When an extra Ta atom in hydrogenated amorphous silicon nitride (SiN:H) with 20% H (charge +4, mean over cells' lowest sites) is calculated with r²SCAN (remark: this method missed its lab check; the glass is a bond-switching model; the guest binds to a flaw of the glass in some cells), the nearest-neighbour distance from Ta is 1.91 angstrom.
When interstitial Ta in amorphous Si$_3$N$_4$ (charge +1, mean over cells' lowest sites) is calculated with r²SCAN (remark: this method missed its lab check; a learned potential made the glass; the guest binds to a flaw of the glass in some cells), the nearest-neighbour distance from Ta is 1.98 angstrom.